* hydroxylated ZrO$_2$ (monoclinic) (-111), 4.5 bridging OH/nm^2, reaction O-H* + ZrCp(NMe2)3 → O-Zr(C5H5)(NMe2)2* + HNMe2 (first ligand exchange), 1.33 nm² surface cell: RPBE//r2SCAN+rVV10 (remark: r2SCAN+rVV10 missed its lab check on barriers; the path ends above the lowest product, and the step's own rise may be far lower; the saddle covers only part of the step; the saddle may be that of another motion) maximum uphill energy along the full pathway through desorption, from any state to any later one 1.26 eV
* tetragonal (P42/nmc) Hf0.5Zr0.5O2 with N on 3.12% of the anion sites and F on 3.12% of the anion sites, stress-free, one quasi-random Hf16Zr16O60N2F2 cell: HSE06 on r2SCAN+rVV10 geometries (remark: not checked against measurements; the tetragonal cell is distorted, and is tetragonal only on average) highest occupied level relative to that of the polar Pca2_1 phase, aligned at the anions 0.08 eV, lowest unoccupied level relative to that of the polar Pca21 phase, aligned at the anions 0.14 eV
* pristine Mo(110) slab, band of the antisymmetric deformation of CH3 bonded to three Mo (2 modes per cell) at the reacting site before the step Me* + H* → CH4 (earlier: CH4 dissociates at a bond to H), cell area 1.1 nm²: r2SCAN+rVV10 (remark: such values missed their lab check in r2SCAN+rVV10) harmonic vibrational frequency (intensity-weighted average) 1308 1/cm, harmonic wavenumber ν̃ of the deuterated analogue (D instead of H) 958 1/cm
* hydroxylated hexagonal La$_2$O$_3$(0001) (10.0 OH/nm²), C atom (in C4H10Al; bonded to 3 H and C; one of 2 alike) of the adsorbed product of the step O-H* + AlEt3 → O-AlEt2* + C2H6, surface coverage 0.83 nm⁻²: HSE06 ΔSCF on r2SCAN+rVV10 geometries (remark: its lab check passed, but had no case like this; one of several forms of this termination; the surface is metastable, as it has a lower form; the product may have lower forms; a little less sure, as it converged slowly) C 1s core ionization energy (relative to the vacuum level of the surface with no adsorbate, calibrated using one experimental peak) 288.82 eV
* SiO$_2$ film on the Si(001) substrate, O atom (bonded to 2 Si at 1.63 Å with an angle of 144°; 3.1 Å from the defect's centre; 1.0 Å into the Si from the interface) at a Si dangling bond (backed by three Si, a model of the Pb1 centre) with B in place of the Si (charge -1; spin moment 1 μB; 1.0 Å into the Si from the interface) in a stack: r2SCAN ΔSCF on HSE06 geometries (remark: atoms' shifts narrowly missed their lab check; one small model of the interface; the mean of any spin-split line) ΔBE (O 1s, same atom, with defect minus without) -0.80 eV
* monoclinic gallium sesquioxide, carbon dopant on an oxygen site, three-coordinated O site next to two tetrahedral Ga, q = -1, 1 unpaired electron, carrier scattering omitted, defect concentration 1×10²⁰ cm⁻³: r2SCAN + T-matrix and Boltzmann transport (remark: this method missed its lab check on dopants that give free carriers; leaves out scattering by the defect's spin or reorientation) mean phonon-defect scattering rate at 1.5 THz (mass perturbation only) 0.0012 ns⁻¹, mean phonon-defect scattering rate at 2 THz (mass perturbation only) 0.0041 ns⁻¹, mean phonon-defect scattering rate at 3 THz (mass perturbation only) 0.019 ns⁻¹, mean phonon-defect scattering rate at 4 THz (mass perturbation only) 0.074 ns⁻¹, mean phonon-defect scattering rate at 6 THz (mass perturbation only) 2.5 ns⁻¹
* Mn diffusion along the Σ11 (113)[1-10] symmetric tilt grain boundary in fcc Rh: RPBE (remark: the same calculation in r2SCAN missed its lab check) migration energy of the Mn–vacancy pair on Rh sites along [1-10] 0.81 eV, migration energy of the Mn–vacancy pair on Rh sites along [33-2] 1.58 eV, Mn interstitial(cy) migration barrier along [1-10] 1.75 eV, Mn interstitial(cy) migration barrier along [33-2] 1.75 eV
* W substituting for Ga together with added H near the amorphous SiO$_2$/amorphous InGaZnO$_4$ interface (structural model 2), 1.8 angstroms inside the InGaZnO$_4$ (amorphous) from interface 1: TASK (remark: one site in one model; a metastable level in HSE06; the glass itself may hold the carrier; the passivant doesn't stay bonded at the defect; includes a wider rearrangement of the stack; an unsure charge correction; not checked against measurements) defect level (+3/+2) above E$_V$ of a-InGaZnO$_4$ 1.80 eV
* (2×1)-reconstructed Ge(100) surface with each dimer atom capped by a single H, etch step (*Ge)2(*GeH)GeCl + H2O(g) → (*Ge)2GeCl(OH) + *GeH2 (H2O breaking the Ge-Ge dimer bond), 1.28 nm² surface cell: r2SCAN+rVV10 ZPE(TS) − ZPE(adsorbed reactant) -0.02 eV, zero-point vibrational energy (ZPVE) contribution to the transition state energy relative to isolated reactants 0.04 eV, ΔZPE_ads (before reaction) 0.06 eV, ΔZPE_rxn (separated reactants → product) -0.01 eV
* the reaction CH2C* → CHC* + H* on Si/Ti-terminated Ti5Si3(0001): harmonic transition-state theory on r2SCAN+rVV10//rev-vdW-DF2 (remark: the same calculation in rev-vdW-DF2 missed its lab check on barriers; run without spin, with rev-vdW-DF2's change with spin added; the program warned about an electronic state; an adsorbed atom has sunk below the surface) log10 of the forward rate constant in s⁻¹ at 200 °C 8.3, log10 of the forward rate constant in s⁻¹ at 300 °C 9.1, log10 of the forward rate constant in s⁻¹ at 400 °C 9.7
* GeS$_2$ (amorphous), reaction Ge-S + H2S → Ge-SH + H-S of one molecule with one Ge-S bond, for one 2.15 Å Ge–S bond chosen for its low-energy transition state, attacked Ge coordinated by 3 S, leaving S by 2 Ge, Ge–S–Ge angle 105°: PBE0-D3(BJ) on r2SCAN+rVV10 geometries (remark: a learned potential made the glass; the attacked bond doesn't fully break) calculated E$_g$ (Γ point, TS) 3.01 eV, calculated supercell band gap at Γ in the product state 2.95 eV
* amorphous SiO2 with 1.4 free OH per nm², top Si atom (originally bonded to 4 O) carrying 2 acac (the surface has 2 H on its O atoms), 1.45 nm² cell: r2SCAN+rVV10 (remark: a state may be metastable; another Si also takes a fifth neighbour, which the equation doesn't show; crowded by its periodic images; one patch of a glass that a learned potential made; the site is in a strained three-membered ring; the surface is metastable, as it has a lower form) outward shift of the Si atom 1.07 Å, number of bonds anchoring the silicon atom to the surface that remain 1
* amorphous In-Zn-O with In:Zn = 1:1, Zn atom (bonded to 4 O; 3.94 Å from the defect) at an O vacancy (charge +2; the missing O was bonded to 1 In and 3 Zn; nearest metals In at 1.9 Å, Zn at 2.2 Å, Zn at 2.6 Å, Zn at 3.0 Å and Zn at 3.3 Å): LAK on r2SCAN geometries (remark: such values missed their lab check; a learned potential made the glass; includes a lasting rearrangement of the glass; the sign means little, as η is near 1) electric quadrupole interaction constant C_Q(⁶⁷Zn) 18.2 MHz
* amorphous InGaZnO$_4$ with 6.9 OH/nm², band of the bend of OH bonded to Ga and In (the highest in wavenumber of 4 such; one mode per cell) at the reacting site before the step O-H* + WF6 → O-WF5* + HF, cell area 1.2 nm²: DFT-PBEsol (remark: not checked against measurements; one small patch, and a learned potential made the glass) out-of-plane IR intensity per cell 5.7 km/mol
* the reaction Cu(cyclo[CCHCHCHCH])(P(CH3)3)* → Cu(P(CH3)3)* + cyclo[CCHCHCHCH]* on Al/Cu-terminated η2-CuAl(001) (axes b < c < a): rev-vdW-DF2 Cu–C distance in the transition state, breaking bond 2.44 Å, ν$_{imag}$ of the transition state (magnitude, slab frozen) 56 1/cm, Bader charge on the adsorbate in the transition state (net) -1.37 e, E$_{ZPE}$(TS) − E$_{ZPE}$(IS) -0.04 eV
* MgO (space group Fm-3m), F on O's site next to Sc on Mg's site, charge +1, spin 1/2, about C2v symmetry: DD-PBE0 on HSE06 geometries summed spin population Σρ(F) 0.04 electrons, summed spin population Σρ(Mg) 0.05 electrons, summed spin population Σρ(O) 0.14 electrons, summed spin population Σρ(Sc) 0.77 electrons
* elemental silicon, substitutional gold dopant adjacent to a substitutional gallium dopant, spin magnetic moments of 2 and 1 μB in charge states 0 and -1, respectively: HSE06 + one-dimensional multiphonon theory (remark: the spin is unsure; from an extrapolated curve; other routes probably dominate; such values missed their lab check badly, and real capture can be far faster) direct MPE hole capture cross section at 450 K (initial charge -1) 2.6e-19 cm², hole capture coefficient C$_p$ at room temperature by direct multiphonon capture, initial charge state -1 4.3e-14 cm³/s, activation energy of the hole capture cross section near 300 K for charge state -1 0.31 eV
* B_Si near the Si$_4$O$_5$N$_2$/Si(001) interface, 1.5 Å into the amorphous Si4O5N2 from interface 2, at a site bonded to 1 N + 3 O, Fermi level at the VBM of Si, against α-rhombohedral B and Si: DFT-HSE06 (remark: one site in one model; not checked against measurements) E$_{form}$(q = -1) 2.43 eV
* F-terminated α-Al$_2$O$_3$(0001) (10.2 F/nm²), reaction Al(CH3COO)* + 2 F* → Al vacancy + AlF2(CH3COO)(g) at a top Al atom (originally bonded to 3 F and 3 O), on a reconstructed surface, cell area 1.37 nm²: HSE06-D3(BJ)//r2SCAN+rVV10 (remark: not checked against measurements; the surface has many rebuilt forms, and lower ones may exist) energy required for desorption of the etch product 5.50 eV
* amorphous phase of In-Ga-Zn-O with 1:2:1 cation stoichiometry, Zn atom (bonded to 5 O; 3.57 Å from the defect) at interstitial H (charge -1; as H on metal; nearest metals In at 1.7 Å, Ga at 2.5 Å, Ga at 3.1 Å, Ga at 3.1 Å and In at 3.2 Å): HSE06 on r2SCAN geometries (remark: such values missed their lab check; a learned potential made the glass; usually not the lowest form at this charge; the sign means little, as η is near 1) electric quadrupole interaction constant C_Q(⁶⁷Zn) -10.2 MHz
* the aqueous equilibrium [Cr(C2O4)(H2O)4]⁺ ⇌ [Cr(C2O4)(OH)(H2O)3] + H⁺, ligand, in any protonation state: oxalate: ωB97M-V/SMD//B3LYP-D4 with no outer waters and a literature proton hydration energy (remark: this method missed its lab check; the method's mean absolute error on like measurements is 4.1 log units) −log K$_a$ at 25 °C -0.8, standard Gibbs energy of reaction (Δ$_r$G°) at 25 °C -4.8 kJ/mol
* SiH$_2$Cl$_2$ on the Si-terminated (111) surface of NiSi$_2$ precovered with 8.7 Cl/nm², surface cell area 1.15 nm²: rev-vdW-DF2 (remark: the surface itself rearranges) net Bader charge of the adsorbate 0.01 e, ΔΦ$_{ads}$ -0.26 eV, harmonic ν$_{max}$ of the adsorbate 2216 1/cm
* V_O–H complex near the a-HfO$_2$/a-Al$_2$O$_3$ interface, 0.1 angstroms inside the Al$_2$O$_3$ (amorphous) from interface 1: DFT-r2SCAN (remark: one site in one model; one charge is only metastable; the glass itself may hold the carrier; the same calculation in HSE06 missed its lab check) defect level (+1/0) above E$_V$ of a-HfO$_2$ 4.82 eV
* surface reaction MoCl$_4$* + SiI$_3$* → MoCl$_3$* + SiClI$_3$* on the mixed Mo/Si-terminated (110) surface of tetragonal MoSi$_2$: rev-vdW-DF2 (remark: this method missed its lab check) activation barrier with respect to the separately adsorbed reactants 1.33 eV
* cristobalite-like germanium(IV) selenide (space group #122), bismuth dopant on a germanium site: r2SCAN+rVV10 with HSE06 band edges (remark: a charge may not be stable; this method missed its lab check on levels) zero-phonon line for electron capture in charge state 0 1.52 eV, Franck–Condon relaxation energy on electron trapping by the 0 charge state 0.44 eV, average phonon energy ⟨ħω⟩ for electron trapping at a defect of charge 0 16 meV, S (Huang–Rhys, lower bound) for e⁻ capture at q = 0 26.4, classical ΔE$_b$ for nonradiative electron capture at charge 0 0.68 eV, emission bandwidth at room temperature for electron capture by a center of charge 0 0.36 eV
* gallium mononitride, cadmium dopant on a gallium site adjacent to a silicon dopant on a gallium site, charge 0, C1 symmetry, local vibrational mode: the 2nd highest of 10 found about its light atoms, mainly a stretch of N-Si: DFT-r2SCAN (remark: the defect has a further local mode, which wasn't calculated; may lie within the host's longitudinal optical band) change in harmonic wavenumber when the defect's silicon-28 atom is replaced by silicon-30 -4.5 1/cm, harmonic ¹⁴N → ¹⁵N isotope shift for an N atom 1.78 Å from the defect Si atom -16.3 1/cm
* Mg-doped ferromagnetic Ni(111) (one Ni site substituted, 4.0 Å below the surface): rev-vdW-DF2 signed vertical distance of Mg above the clean slab's top atoms -3.97 Å, deviation of the magnesium atom from the regular lattice position 0.04 Å, closest magnesium–nickel contact distance 2.50 Å, partial charge on Mg from Bader analysis 1.50 e, Δm$_{tot}$ of the slab -1.9 μ_B, maximum host-atom displacement Δr$_{max}$ 0.09 Å
* trigermanium tetranitride (space group #176), β-Si$_3$N$_4$ type, [0001] tension, other stress components relaxed: DFT-r2SCAN transverse strain ε$_⊥$ orthogonal to [2-1-10] and the load under an applied tensile strain of 1% -0.2 %, transverse strain ε$_⊥$ orthogonal to [2-1-10] and the load under an applied tensile strain of 2.5% -0.5 %, transverse strain ε$_⊥$ orthogonal to [2-1-10] and the load under an applied tensile strain of 5% -1.0 %, transverse strain ε$_⊥$ orthogonal to [2-1-10] and the load under an applied tensile strain of 7.5% -1.5 %, transverse strain ε$_⊥$ orthogonal to [2-1-10] and the load under an applied tensile strain of 10% -2.0 %, transverse strain ε$_⊥$ orthogonal to [2-1-10] and the load under an applied tensile strain of 12.5% -2.6 %
* clean TiC(100) surface, ordered monolayer of the carboxylic acid C5H10O2 (R-COOH → RCOO* + ½ H2, R = butyl), 3.57 molecules/nm², 1 per cell: BEEF-vdW on rev-vdW-DF2 geometries (remark: this kind of calculation missed its lab check; such changes were mostly too negative) work function shift ΔΦ on coating -0.19 eV
* a bilayer of SnSSe (S-Sn-Se from the bottom) on SnSe2 in AbC AcB stacking, sites lettered from the bottom, anions in capitals, strained to a common lattice: DFT (LDA) (remark: not checked against measurements) valence band edge E$_v$ relative to the vacuum above the top surface -5.799 eV, vacuum-aligned CBM (top-side vacuum reference) -5.380 eV
* tetragonal germanium(IV) oxide, copper dopant on a germanium site, charge +1, spin 2, about C2v symmetry, nucleus: Ge with 6 O at 1.82 to 1.98 Å, 2.94 Å from the atom with the most spin, mean of 2 alike: r2SCAN on HSE06 geometries (remark: not a gapped ground state in this method; the isotropic part lacks core polarization) isotropic ⁷³Ge hyperfine constant 3.88 MHz, anisotropic ⁷³Ge hyperfine coupling constant b (A∥ = a + 2b) -0.09 MHz
* lone strontium atom on a free-standing one-layer 1T-PtSe$_2$ membrane with two Se vacancies, one in each face and as near each other as possible, adatom binding site, substrate supercell of 46 atoms: r2SCAN+rVV10 HOMO energy relative to the vacuum level on the atom's side -4.78 eV, lowest unoccupied molecular orbital (LUMO) energy with respect to the vacuum on the atom's side of the sheet -4.18 eV